Computed values

Q: What does harmonic transition-state theory on rev-vdW-DF2 give for the reaction HCOOH* → CHOH* + O* on Mo(321) precovered with 1.2 C6H6 per nm² (1.67 nm² cell) (remark: this method missed its lab check on clean surfaces' barriers)?
A: The log10 of the forward rate constant in s⁻¹ at 200 °C is 8.1, the log10 of the forward rate constant in s⁻¹ at 300 °C is 8.9, the log10 of the forward rate constant in s⁻¹ at 400 °C is 9.5 and the log10 of the site-normalized backward rate constant in s⁻¹ at unit coverages, 300 °C is -1.7.

Q: What does harmonic transition-state theory on optB88-vdW//rev-vdW-DF2 give for SiH₂Cl₂* scission to SiH₂Cl* + Cl* over Ni-terminated δ-phase Ni₂Si (100) (lattice axes b < a < c) carrying 5.7 preadsorbed CO per nm² (slab cell with a surface area of 1.05 nm²) (remark: the same calculation in rev-vdW-DF2 missed its lab check on clean surfaces' barriers; the layer rearranges into a higher form than its reference, and a lower one may exist; an adsorbed state may be short-lived; the barrier may be too high, as the path starts above the reactants' lowest state; the saddle has no imaginary mode on a rigid slab; the barrier may be too low, as DFT didn't follow the whole path)?
A: The log10 of the forward rate constant in s⁻¹ at 200 °C is 2.7, the log10 of the forward rate constant in s⁻¹ at 300 °C is 4.5 and the log10 of the forward rate constant in s⁻¹ at 400 °C is 5.7.

Task: estimate the harmonic transition-state theory on r2SCAN+rVV10//rev-vdW-DF2 result for the reaction Ru(PhEt)(chd)* + O* → Ru(PhEt)* + cyclo[CH(O)CH2CH2CHCHCH]* on Ru(10-11) (PhEt: ethylbenzene, chd: 1,3-cyclohexadiene) (remark: the same calculation in rev-vdW-DF2 missed its lab check on barriers; an adsorbed state has a lower form, perhaps behind a barrier; a lower path, on which other bonds change too, may exist; the path's real top is probably higher; only an estimate, as no saddle converged).
Answer: common logarithm of the rate constant of the forward reaction in s⁻¹ per site, at 200 °C and unit coverages -33.5, common logarithm of the rate constant of the forward reaction in s⁻¹ per site, at 300 °C and unit coverages -25.2 and common logarithm of the rate constant of the forward reaction in s⁻¹ per site, at 400 °C and unit coverages -19.4

Task: estimate the harmonic transition-state theory on rev-vdW-DF2 result for the surface reaction SiCl₄* → SiCl₃* + Cl* on CoSi (100), Co/Si-terminated, carrying 6.8 Cl per nm² beforehand (slab cell with a surface area of 1.17 nm²) (remark: this method missed its lab check on clean surfaces' barriers; the surface itself rearranges; the layer rearranges into a higher form than its reference, and a lower one may exist; DFT didn't follow the whole path; may be too fast, as any rise to the separated fragments isn't counted).
Answer: log10 of the forward rate constant in s⁻¹ at 200 °C -7.7, log10 of the forward rate constant in s⁻¹ at 300 °C -4.3, log10 of the forward rate constant in s⁻¹ at 400 °C -2.0 and log10 of the reactive sticking coefficient at 300 °C, neglecting site blocking by the layer -17.3

Q: What does harmonic transition-state theory on RPBE//rev-vdW-DF2 give for the reaction Ir(EtCp)(chd)* → Ir(chd)* + (EtCp)* on Ir(111) precovered with 3.7 NH per nm² (1.61 nm² cell, chd: 1,3-cyclohexadiene) (remark: the layer has a lower arrangement that the search missed; the search may have missed a lower arrangement of the layer; DFT didn't follow the whole path; the saddle is mainly another motion than the bond's breaking; may be too fast, as any rise to the separated fragments isn't counted; the reactant is unbound in this method, so this means little)?
A: The log10 of the forward rate constant in s⁻¹ at 200 °C is -13.7, the log10 of the forward rate constant in s⁻¹ at 300 °C is -9.3 and the log10 of the forward rate constant in s⁻¹ at 400 °C is -6.1.

Q: What does harmonic transition-state theory on rev-vdW-DF2 give for surface RuCl₂(CO)₃ splitting into RuCl₂(CO)₂ and CO, all adsorbed, on Ru/Si-terminated CsCl-type RuSi(110) precovered with 14.4 Si per nm² (slab cell with a surface area of 0.97 nm²) (remark: this method missed its lab check on clean surfaces' barriers; the surface itself rearranges; the barrier may be too high, as the path starts above the reactants' lowest state; only an estimate, as no saddle converged; may be too fast, as any rise to the separated fragments isn't counted)?
A: The log10 of the forward rate constant in s⁻¹ at 200 °C is 2.6, the log10 of the forward rate constant in s⁻¹ at 300 °C is 4.2 and the log10 of the forward rate constant in s⁻¹ at 400 °C is 5.4.

Q: What does harmonic transition-state theory on rev-vdW-DF2 give for the reaction SiCl₃OCH₃* → SiCl₂OCH₃* + Cl* on Si-terminated ZrSi₂(021) (axes c < a < b) (remark: this method missed its lab check on barriers; an adsorbed state has a lower form, perhaps behind a barrier; the saddle is mainly another motion than the bond's breaking)?
A: The log10 of the forward rate constant in s⁻¹ at 200 °C is 9.4, the log10 of the forward rate constant in s⁻¹ at 300 °C is 9.8 and the log10 of the forward rate constant in s⁻¹ at 400 °C is 10.0.

Task: estimate the harmonic transition-state theory on optB88-vdW//rev-vdW-DF2 result for the elementary step HCl* → Cl* + H* on the Al-terminated RuAl(100) surface bearing 5.6 pre-adsorbed Cl per nm² (slab cell with a surface area of 1.07 nm²) (remark: the same calculation in rev-vdW-DF2 missed its lab check on clean surfaces' barriers; an adsorbed state may be short-lived; the search may have missed a lower arrangement of the layer).
Answer: log10 of the forward rate constant in s⁻¹ at 200 °C 9.2, log10 of the forward rate constant in s⁻¹ at 300 °C 9.9 and log10 of the forward rate constant in s⁻¹ at 400 °C 10.4

Q: What does harmonic transition-state theory on r2SCAN+rVV10//rev-vdW-DF2 give for Si₃H₈* → SiH₃SiH₂SiH₂* + H* on Si-terminated CoSi₂(111) with 3.4 EtCp nm⁻² preadsorbed (slab cell with a surface area of 1.49 nm²) (remark: the same calculation in rev-vdW-DF2 missed its lab check on clean surfaces' barriers; the layer has a lower arrangement that the search missed; the barrier may be too high, as the path starts above the reactants' lowest state)?
A: The log10 of the forward rate constant in s⁻¹ at 200 °C is -6.6, the log10 of the forward rate constant in s⁻¹ at 300 °C is -3.5, the log10 of the forward rate constant in s⁻¹ at 400 °C is -1.4 and the log10 of the reactive sticking coefficient at 300 °C, neglecting site blocking by the layer is -16.5.

Task: estimate the harmonic transition-state theory on RPBE//rev-vdW-DF2 result for the decomposition of Al(CH₃)₂Cl* to Al(CH₃)Cl* + CH₃* on CH₂CHCH₂-covered Al/Rh-terminated RhAl(110) at 3.0 CH₂CHCH₂/nm² (slab cell with a surface area of 1.01 nm²) (remark: the barrier may be too high, as the path starts above the reactants' lowest state; may be too fast, as any rise to the separated fragments isn't counted).
Answer: log10 of the forward rate constant in s⁻¹ at 200 °C 4.8, log10 of the forward rate constant in s⁻¹ at 300 °C 6.1, log10 of the forward rate constant in s⁻¹ at 400 °C 6.9 and log10 of the reactive sticking coefficient at 300 °C, neglecting site blocking by the layer -13.4

Task: estimate the harmonic transition-state theory on rev-vdW-DF2 result for the reaction Ni(CH2CHCH2)* + H* → Ni* + CH3CHCH2* on Ni(111) (remark: this method missed its lab check on barriers; the saddle is only one stage's, and another may be higher; DFT didn't follow the whole path).
Answer: common logarithm of the rate constant of the forward reaction in s⁻¹ per site, at 200 °C and unit coverages 4.4, common logarithm of the rate constant of the forward reaction in s⁻¹ per site, at 300 °C and unit coverages 5.8, common logarithm of the rate constant of the forward reaction in s⁻¹ per site, at 400 °C and unit coverages 6.8 and log10 of the site-normalized backward rate constant in s⁻¹ at unit coverages, 300 °C 10.1

Task: estimate the harmonic transition-state theory on RPBE//rev-vdW-DF2 result for the dissociation of SiH₃N(CH₃)₂* into SiH₂N(CH₃)₂* and H* on the Si-terminated C54 TiSi₂(111) surface precovered with 13.2 F atoms/nm² (slab cell with a surface area of 1.36 nm²) (remark: the surface itself rearranges; the layer rearranges into a lower form than its reference; it may split as it lands; the layer has a lower arrangement that the search missed; the barrier may be too high, as the path starts above the reactants' lowest state; counts from the reactant's rearranged layer; the top may be too high, as its layer is in a higher form than the reactant's; the search may have missed a lower arrangement of the layer; may include a further rebuilding of the surface; the layer is metastable; may be too fast, as any rise to the separated fragments isn't counted).
Answer: log10 of the forward rate constant in s⁻¹ at 200 °C 2.3, log10 of the forward rate constant in s⁻¹ at 300 °C 4.4 and log10 of the forward rate constant in s⁻¹ at 400 °C 5.9

Task: estimate the harmonic transition-state theory on optB88-vdW//rev-vdW-DF2 result for the ligand-loss step in which adsorbed Al(N(CH₃)₂)(Cp) sheds its Cp ring, which stays adsorbed, leaving Al(N(CH₃)₂)*, on the NiAl(100) surface terminated by Al (remark: the same calculation in rev-vdW-DF2 missed its lab check on barriers; an adsorbate's ring lies on the surface, and has nearly left its metal; the saddle is mainly another motion than the bond's breaking).
Answer: log10 of the forward rate constant in s⁻¹ at 200 °C 2.3, log10 of the forward rate constant in s⁻¹ at 300 °C 4.4 and log10 of the forward rate constant in s⁻¹ at 400 °C 5.8

Task: estimate the harmonic transition-state theory on rev-vdW-DF2 result for the reaction CH3CH2CH2CH* → CH3CH2CH2C* + H* on Si-terminated hexagonal MoSi2(10-11) (remark: this method missed its lab check on barriers).
Answer: log10 of the forward rate constant in s⁻¹ at 200 °C 5.9, log10 of the forward rate constant in s⁻¹ at 300 °C 7.2, log10 of the forward rate constant in s⁻¹ at 400 °C 8.0 and log10 of the site-normalized backward rate constant in s⁻¹ at unit coverages, 300 °C 8.0

Task: estimate the harmonic transition-state theory on optB88-vdW//rev-vdW-DF2 result for the reaction SiH3Cl* → SiH3* + Cl* on Si-terminated IrSi(011) (axes b < a < c) precovered with 2.5 CH2CHCH2 per nm² (1.57 nm² cell) (remark: the same calculation in rev-vdW-DF2 missed its lab check on clean surfaces' barriers; the saddle has no imaginary mode on a rigid slab; the layer rearranges into a higher form than its reference, and a lower one may exist; the saddle is mainly another motion than the bond's breaking; further bonds break past the saddle).
Answer: log10 of the forward rate constant in s⁻¹ at 200 °C 5.8, log10 of the forward rate constant in s⁻¹ at 300 °C 6.8, log10 of the forward rate constant in s⁻¹ at 400 °C 7.5, log10 of the site-normalized backward rate constant in s⁻¹ at unit coverages, 300 °C -4.6 and log10 of the reactive sticking coefficient at 300 °C, neglecting site blocking by the layer -5.2

Q: What does harmonic transition-state theory on rev-vdW-DF2 give for the reaction SiH2I2* → SiHI2* + H* on Si-terminated NbSi2(10-12) precovered with 6.5 Br per nm² (1.53 nm² cell) (remark: this method missed its lab check on clean surfaces' barriers; the surface itself rearranges; the layer rearranges into a higher form than its reference, and a lower one may exist; the barrier may be far too high, as the top wasn't joined to the reactant; no saddle, as the path falls straight to the products)?
A: The log10 of the forward rate constant in s⁻¹ at 200 °C is 1.0, the log10 of the forward rate constant in s⁻¹ at 300 °C is 3.0, the log10 of the forward rate constant in s⁻¹ at 400 °C is 4.4, the log10 of the site-normalized backward rate constant in s⁻¹ at unit coverages, 300 °C is 5.4 and the log10 of the reactive sticking coefficient at 300 °C, neglecting site blocking by the layer is -10.4.

Task: estimate the harmonic transition-state theory on RPBE//rev-vdW-DF2 result for the surface step RhCl(PF₃)₂* + B* → Rh(PF₃)₂* + BCl* on an Rh(211) slab carrying 11.2 preadsorbed B atoms per nm² (slab cell with a surface area of 1.78 nm²) (remark: the surface itself rearranges; a bond is so stretched that an adsorbate may be little more than its pieces; it may split as it lands; may be too fast, as any rise to the separated fragments isn't counted).
Answer: common logarithm of the rate constant of the forward reaction in s⁻¹ per site, at 200 °C and unit coverages 7.4, common logarithm of the rate constant of the forward reaction in s⁻¹ per site, at 300 °C and unit coverages 8.4 and common logarithm of the rate constant of the forward reaction in s⁻¹ per site, at 400 °C and unit coverages 9.1

Task: estimate the harmonic transition-state theory on r2SCAN+rVV10//rev-vdW-DF2 result for the reaction HCN* → CN* + H* on Al/Cu-terminated η2-CuAl(001) (axes b < c < a) (remark: the same calculation in rev-vdW-DF2 missed its lab check on barriers).
Answer: log10 of the forward rate constant in s⁻¹ at 200 °C 7.2, log10 of the forward rate constant in s⁻¹ at 300 °C 8.2, log10 of the forward rate constant in s⁻¹ at 400 °C 9.0, log10 of the site-normalized backward rate constant in s⁻¹ at unit coverages, 300 °C 5.0 and log10 of the reactive sticking coefficient at 300 °C 0.0

Q: What does harmonic transition-state theory on RPBE//rev-vdW-DF2 give for the reaction Al(CH₃)₂Cl* + ZrI₄* → Al(CH₃)₂ClI* + ZrI₃* on Al-terminated D023-ZrAl₃(110) (remark: only an estimate, as no saddle converged)?
A: The common logarithm of the rate constant of the forward reaction in s⁻¹ per site, at 200 °C and unit coverages is 3.0, the common logarithm of the rate constant of the forward reaction in s⁻¹ per site, at 300 °C and unit coverages is 4.9, the common logarithm of the rate constant of the forward reaction in s⁻¹ per site, at 400 °C and unit coverages is 6.2 and the log10 of the site-normalized backward rate constant in s⁻¹ at unit coverages, 300 °C is 5.5.

Task: estimate the harmonic transition-state theory on RPBE//rev-vdW-DF2 result for the dissociation of Si₃H₈* into SiH₃SiH₂* and SiH₃* on the Si-terminated Mo₃Si(110) slab precovered by PF₃ at 3.7 per nm² (slab cell with a surface area of 1.35 nm²) (remark: the layer rearranges into a higher form than its reference, and a lower one may exist; the reactant is unbound in this method, so this means little).
Answer: log10 of the forward rate constant in s⁻¹ at 200 °C 0.3, log10 of the forward rate constant in s⁻¹ at 300 °C 2.5 and log10 of the forward rate constant in s⁻¹ at 400 °C 4.0

Task: estimate the harmonic transition-state theory on RPBE//rev-vdW-DF2 result for the conversion of MoNI₃* and H* to MoNI₂* and HI* on the mixed Mo–N termination of β-Mo₂N(001) (remark: the program warned about an electronic state; the barrier may be far too high, as the path may not begin at the reactant's lowest pose; the path's real top is probably higher; probably too high; only an estimate, as no saddle converged).
Answer: common logarithm of the rate constant of the forward reaction in s⁻¹ per site, at 200 °C and unit coverages -7.9, common logarithm of the rate constant of the forward reaction in s⁻¹ per site, at 300 °C and unit coverages -4.1, common logarithm of the rate constant of the forward reaction in s⁻¹ per site, at 400 °C and unit coverages -1.4 and log10 of the site-normalized backward rate constant in s⁻¹ at unit coverages, 300 °C 10.7

Task: estimate the harmonic transition-state theory on RPBE//rev-vdW-DF2 result for HCHO(ads) → CH₂(ads) + O(ads) on Al/Cu-terminated θ-CuAl₂(101).
Answer: log10 of the forward rate constant in s⁻¹ at 200 °C 4.2, log10 of the forward rate constant in s⁻¹ at 300 °C 5.8, log10 of the forward rate constant in s⁻¹ at 400 °C 6.9, log10 of the site-normalized backward rate constant in s⁻¹ at unit coverages, 300 °C -3.9 and log10 of the reactive sticking coefficient at 300 °C -4.2

Q: What does harmonic transition-state theory on optB88-vdW//rev-vdW-DF2 give for the reaction AlH(CH3)2* → Al(CH3)2* + H* on Al-terminated γ-TiAl(110) precovered with 4.4 N(CH3)2 per nm² (slab cell with a surface area of 1.37 nm²) (remark: the same calculation in rev-vdW-DF2 missed its lab check on clean surfaces' barriers; the layer rearranges into a higher form than its reference, and a lower one may exist; an adsorbed state may be short-lived)?
A: The log10 of the forward rate constant in s⁻¹ at 200 °C is 13.0, the log10 of the forward rate constant in s⁻¹ at 300 °C is 13.0 and the log10 of the forward rate constant in s⁻¹ at 400 °C is 13.0.

Q: What does harmonic transition-state theory on rev-vdW-DF2 give for the reaction CH3CH* → CH2CH* + H* on Si/Ti-terminated Ti5Si3(0001) (remark: this method missed its lab check on barriers; the program warned about an electronic state)?
A: The log10 of the forward rate constant in s⁻¹ at 200 °C is 5.5, the log10 of the forward rate constant in s⁻¹ at 300 °C is 6.8, the log10 of the forward rate constant in s⁻¹ at 400 °C is 7.8 and the log10 of the site-normalized backward rate constant in s⁻¹ at unit coverages, 300 °C is -3.2.

Q: What does harmonic transition-state theory on RPBE//rev-vdW-DF2 give for PtF_ads → Pt_ads + F_ads on the (111) surface of platinum?
A: The log10 of the forward rate constant in s⁻¹ at 200 °C is -1.8, the log10 of the forward rate constant in s⁻¹ at 300 °C is 0.7, the log10 of the forward rate constant in s⁻¹ at 400 °C is 2.4 and the log10 of the site-normalized backward rate constant in s⁻¹ at unit coverages, 300 °C is 10.3.

Task: estimate the harmonic transition-state theory on RPBE//rev-vdW-DF2 result for CH₃CHCH₂N(CH₃)CH₃* → CH₃N(CH₃)CH₂CHCH₂* + H* on the Al-terminated Ni₂Al₃(101̄1) surface (remark: the barrier may be too low, as DFT didn't follow the whole path).
Answer: log10 of the forward rate constant in s⁻¹ at 200 °C -2.8, log10 of the forward rate constant in s⁻¹ at 300 °C 0.0, log10 of the forward rate constant in s⁻¹ at 400 °C 1.9 and log10 of the site-normalized backward rate constant in s⁻¹ at unit coverages, 300 °C -1.3

Q: What does harmonic transition-state theory on optB88-vdW//rev-vdW-DF2 give for the reaction CH3CH(CH3)NCCH2* → CH3C(CH3)NCCH2* + H* on Ni/Si-terminated NiSi(010) (axes b < a < c) (remark: the same calculation in rev-vdW-DF2 missed its lab check on barriers)?
A: The log10 of the forward rate constant in s⁻¹ at 200 °C is 3.6, the log10 of the forward rate constant in s⁻¹ at 300 °C is 5.1, the log10 of the forward rate constant in s⁻¹ at 400 °C is 6.2, the log10 of the site-normalized backward rate constant in s⁻¹ at unit coverages, 300 °C is 5.9 and the log10 of the reactive sticking coefficient at 300 °C is 0.0.